Simulation summary

r2SCAN+rVV10 predicts that an isolated Sn adatom on single-layer WS$_2$ has a d$_{min}$(adatom–S) at the lowest-energy adsorption site of 2.56 Å, an adsorption height at the most stable site, measured from the clean surface's topmost atom of 2.55 Å, a Bader charge in the ground-state adsorption site of 0.27 e and an adatom local spin magnetic moment, magnitude, by Hirshfeld analysis at the energetically most favourable site of 1.40 Bohr magnetons.